Simulation summary

formula	space group	case	functional	ΔE_ads of undissociated H2 at the r²SCAN level [eV]
Sr2HfO4 (strontium hafnium oxide)	Pbam	(111) surface plane	r2SCAN	-0.13
(100)-oriented K2Nb6P3S6 surface	Pmc2_1	-	r2SCAN	-0.15